Calculated properties

* Cs4Cl5 in Cmmm: DFT-PBE density 2.68 g/cm³, energy above competing phases 18 meV/atom, cohesive energy 2.90 eV/atom
* Gd3Yb3Tl2N in R3m: DFT (r2SCAN) density 10.11 g/cm³, energy above competing phases 43 meV/atom, cohesive energy 3.69 eV/atom, states at Fermi level 0.87 per eV per atom
* MgCu2-type HfMo2: DFT (r2SCAN) density 11.43 g/cm³, cohesive energy 6.04 eV/atom, states at Fermi level 0.474 per eV per atom [experimental value: HfMo2 (phase not stated): density = 11.5 g/cm³ (approximate)]
* CsAgBr2 in Cmcm: DFT (r2SCAN) density 4.83 g/cm³, energy above competing phases -12 meV/atom
* Mg2CrReO6 in R3: r2SCAN+rVV10 density 6.27 g/cm³, energy above competing phases 75 meV/atom, cohesive energy 5.63 eV/atom
* TiNbSi in P-62m: DFT-PBE density 5.71 g/cm³, cohesive energy 6.16 eV/atom, states at Fermi level 0.94 per eV per atom
* BaAg2GeSe4 in I222: DFT (r2SCAN) density 5.67 g/cm³, energy above competing phases -36 meV/atom, cohesive energy 3.57 eV/atom [experimental value: density = 5.687 g/cm³ (orthorhombic, X-ray density)]
* Mn2Cu in I4/mmm: DFT (r2SCAN) density 7.18 g/cm³, energy above competing phases -96 meV/atom, cohesive energy 3.57 eV/atom, states at Fermi level 0.26 per eV per atom
* Cs4Cu4Se5 in C2/m, without spin polarization: DFT (r2SCAN) density 4.98 g/cm³, cohesive energy 3.14 eV/atom, states at Fermi level 0.515 per eV per atom
* MnClF2 in P4/mmm: DFT (r2SCAN) density 3.10 g/cm³, energy above competing phases 53 meV/atom, cohesive energy 3.86 eV/atom, states at Fermi level 0.15 per eV per atom
* DyIr2AlSi in P4/nmm: DFT-PBE density 11.54 g/cm³, energy above competing phases -26 meV/atom, states at Fermi level 0.48 per eV per atom
* CsInI4 in I4_1: DFT-PBE density 2.49 g/cm³, energy above competing phases 17 meV/atom, cohesive energy 2.29 eV/atom
* Li2EuGeS4 in I-42m: DFT (r2SCAN) density 3.70 g/cm³, energy above competing phases -22 meV/atom, cohesive energy 4.04 eV/atom [experimental value: density = 3.694 g/cm³ (tetragonal, 173 K, calculated from X-ray cell)]
* Si3Br7 in R-3: r2SCAN+rVV10 density 3.58 g/cm³, energy above competing phases 197 meV/atom, cohesive energy 3.06 eV/atom
* KLi4Br5 in Cc: DFT (r2SCAN) density 2.73 g/cm³, energy above competing phases 37 meV/atom, cohesive energy 3.14 eV/atom
* BeB2C4 in Cm: DFT (r2SCAN) density 2.30 g/cm³, cohesive energy 6.67 eV/atom
* BI3 in P6_3/m: r2SCAN+rVV10 density 4.28 g/cm³, cohesive energy 2.73 eV/atom [experimental value: density = 3.96 g/cm³ (298 K), cohesive energy = 2.38 eV per atom (heats of formation)]
* Tl2O in R-3m: r2SCAN+rVV10 density 10.41 g/cm³, cohesive energy 3.20 eV/atom [experimental value: Tl2O (rhombohedral, R-3m): density = 10.36 g/cm³]
* TlLuMg3S5 in R3m: r2SCAN+rVV10 density 4.34 g/cm³, energy above competing phases 46 meV/atom, cohesive energy 4.43 eV/atom
* Cs2TlLuF6 in Fm-3m: DFT (r2SCAN) density 5.72 g/cm³, energy above competing phases 9 meV/atom, cohesive energy 4.61 eV/atom
* K2Fe4O7 in P-31m: r2SCAN+rVV10 density 4.37 g/cm³, energy above competing phases -9 meV/atom, cohesive energy 4.99 eV/atom
* Ni2CoSe4 in Fd-3m: DFT (r2SCAN) density 6.44 g/cm³, energy above competing phases 24 meV/atom, cohesive energy 3.80 eV/atom, states at Fermi level 0.39 per eV per atom
* RaHfBr6 in R-3: r2SCAN+rVV10 density 5.19 g/cm³, energy above competing phases 42 meV/atom, cohesive energy 4.04 eV/atom
* RbLi2YF6 in P2/c: DFT (r2SCAN) density 4.19 g/cm³, energy above competing phases 79 meV/atom, cohesive energy 4.92 eV/atom